Computed values

monoclinic ZrO2 (P21/c), Al on Zr's site next to Si on Zr's site
functional: HSE06
remark: the host may rearrange around Al_Zr–Si_Zr(+1)
donor level (0/+1) above E<sub>v</sub>: 0.65 eV
donor level (0/+1) below E<sub>c</sub>: 4.56 eV